First-principles data

| Compound | Symmetry | System | Functional | Remark | Electron effective mass m* [m_0] |
|---|---|---|---|---|---|
| CaCdGe2As4 | No. 1 | - | r²SCAN | - | 0.14 |
| CdCN2 | No. 166 | - | GLLB-SC | doubtful | 0.74 |
| ZrRuFeSi | No. 216 | - | optPBE-vdW | doubtful: the gap is so narrow that the bands may be inverted | 0.65 |
| SrZn7O8 | P3m1 | - | vdW-DF-cx | - | 0.18 |
| Pb3MgS4 | No. 123 | (001) plane strained biaxially by +1% | HSE | - | 0.17 |
| YAsO4 | No. 14 | - | r²SCAN | - | 0.49 |
| CuInSiTe4 | No. 82 | - | rSCAN | - | 0.25 |
| Zn2Al2S2Se3 | No. 164 | - | rev-vdW-DF2 | - | 0.28 |
| CsCdCoH6 | No. 149 | at a pressure of 9 GPa | MN12-L | - | 1.19 |
| Ge6H22N2O6P2 | P21/c | - | r²SCAN+rVV10 | - | 0.96 |
| K4InBrCl4 | Cm | +2.4% biaxial strain in the (001) plane | AM05 | doubtful | 0.68 |
| LaTaO4 | No. 61 | - | DFT-LDA | - | 0.51 |
| CsK2InBr4 | No. 139 | at a pressure of 4 GPa | DFT-LDA | - | 0.39 |
| Ge2Bi2S5 | - | ultrathin sheet | DFT-LDA | - | 0.15 |
| HfMo2S8 | P-3m1 | - | r²SCAN+D3(BJ) | - | 0.74 |
| Pb3O4 | No. 55 | (001) plane strained biaxially by -0.5% | HSE12s | - | 0.47 |
| ZrSnSe2S2 | No. 81 | at a pressure of 1.5 GPa | GGA-PBEsol | - | 0.58 |
| Li2Ba2AsBi | Ama2 | - | BEEF-vdW | - | 0.36 |
| B2S2O9 | No. 5 | (001) plane strained biaxially by +0.5% | HSE06+D3 | - | 0.60 |
| BaS | Pm-3m | at 3 GPa | HSE | - | 0.36 |
| BaSrCl4 | No. 123 | - | GGA-PBEsol | doubtful | 0.52 |
| GeH3Cl | No. 36 | in the SiH3Cl lattice | r²SCAN+D3(BJ) | - | 0.55 |
| Sc3GaAl4N8 | No. 8 | (010) plane strained biaxially by -2% | MS-B86bl | - | 0.33 |
| LuBiC3N6 | No. 146 | (0001) plane strained biaxially by +1% | GGA-PBEsol | - | 1.21 |